When the reaction P-O + H2S → P-SH + H-O of one molecule with one P-O bond in PSG with a 1:8 P:Si atomic ratio (modeled as Si32P4O74) (at one 1.59 Å bond picked for a low transition state and for a low product, with the attacked P bonded to 4 O, and the leaving O to 1 P and 1 Si at an angle of 136° to the bond, in the product) is calculated with r²SCAN+rVV10 (remark: the glass is a bond-switching model), the atoms-in-molecules (AIM) charge on the P undergoing attack is 3.32 e, the net Bader charge on the departing O is -1.48 e, the q_Bader(S of the molecule) is -0.39 e and the Bader charge of the transferred hydrogen is 0.67 e.
When the reaction P-O + HBr → P-Br + H-O of one molecule with one P-O bond in borophosphosilicate glass (Si28B6P4O75, B:P:Si = 3:2:14) (at one 1.56 Å bond picked as typical, with the attacked P bonded to 4 O, and the leaving O to 1 P and 1 Si at an angle of 143° to the bond, before the molecule comes) is calculated with r²SCAN+rVV10 (remark: the glass is a bond-switching model), the atoms-in-molecules (AIM) charge on the P undergoing attack is 3.77 e and the net Bader charge on the departing O is -1.62 e.